According to DFT-r2SCAN, Co₂PtNiAlSi (I2₁2₁2₁) has a lowest optical phonon frequency at Γ (imaginary shown as negative) of 94.48 cm⁻¹.
According to MACE-MPA-0 (machine-learned potential), MgY₂Au (P4/mmm) has a volume of 25 Å³ per atom.